Calculated properties

crystal & symmetry & case & theory & remark & change in unrelaxed cleavage energy per Re atom with respect to the pristine crystal [eV] & maximum traction under rigid separation (estimated at the r2SCAN peak-traction opening) [GPa] & relative change in maximum cleavage stress with respect to the pristine crystal, estimated at the separation where the r²SCAN traction peaks [%] \\
\hline
Mo & Im-3m & (100) cleavage through a layer of substitutional Re on Mo sites, 2.52 Re atoms/nm² (1 per 4 primitive surface cells), charge-neutral supercell, cleaved between atomic layers 1.58 Å apart & r2SCAN+rVV10 on r2SCAN geometries & not checked against measurements; r2SCAN probably overstates the clean faces' magnetism & 0.28 & 45.4 & 1.8 \\